First-principles data

r2SCAN+rVV10 gives the reaction SiH2Cl* + H* → SiH2* + HCl(g) (elimination from an adsorbed fragment; the group's Cl leaves with the other site's H) at the two atoms of one dimer (Ge-SiH2Cl and Ge-H) on otherwise H-covered Ge(001)-2×1 (2.56 nm² cell) (remark: not checked against measurements; a lower path may exist; the path's product lies well above the lowest) an Ea,rev (from adsorbed products) of 0.28 eV.
HISS gives an O vacancy near the interface of SiO2 on Si0.5Ge0.5(001) at the in-plane lattice constant of Si (2.0 Å into the amorphous SiO2 from interface 1, total charge +1, reaction: among the atoms of Si-H-Si, a step that breaks Si-H and forms Si-Si and O-H) (remark: one path at one site in one model; a more direct path may be much lower; the products have a lower arrangement; not checked against measurements) an activation energy of the reverse reaction of 1.88 eV.
RPBE predicts that a Si dangling-bond defect with mixed Si2O back-bonding near the Si(001)-SiO2 interface (model 3) (0.7 Å into the Si from interface 2, total charge 0, reaction: Si-H + H′2 → Si-H′ + HH′) (remark: one path at one site in one model; the products have a lower arrangement; the same calculation in HSE06 missed its lab check) has an activation energy of the reverse reaction of 1.34 eV and a total-energy change from initial to final state of -0.01 eV.
HSE06-D3(BJ)//r2SCAN+rVV10 with a ωB97M-V cluster correction predicts that the etch step F(g) → F (on the site's own Si), with the surface's Si-Si parted (the first reaction of F• near the Si-Si dimer bond of (*Si)2(*SiF)SiF; biaxially strained by -2%) on (2×1) Si(100) with one fluorine atom chemisorbed on each atom of the surface dimers (1.14 nm² cell) (remark: r2SCAN+rVV10 missed its lab check on barriers; a barrierless path may exist; another bond may react more easily; semilocal DFT tends to lower or remove radicals' barriers; the etchant has already bound at the start; the saddle covers only part of the step; the saddle may be that of another motion) has an activation energy of the reverse reaction of 0.78 eV.